DFT results

hexagonal ScRuAs [P-62m]; r2SCAN+DMFT at 600 K with a fixed double counting; share of the density of states projected onto magnetic ions at the poorer gap edge in dynamical mean-field theory (0 if there is no gap or a wide band sets it): 0.00 %